First-principles data

Crystal & Symmetry & Case & Functional & Theoretical electronic band gap [eV] & expt. \\
\hline
double perovskite La2MgGeO6 & - & under 15 GPa & evGW0@r²SCAN & 7.19 & - \\
PbCdSSe & P63mc & at 1 GPa & DFT-LDA & 0.76 & - \\
SiGe3 & I-42d & - & HSE06 hybrid DFT & 1.06 & - \\
chalcopyrite CuInS2 & I-42d & +1% biaxial strain in the (001) plane & N12-SX & 1.32 & unstrained CuInS2 (I-42d): band gap = 1.55 eV (bulk) \\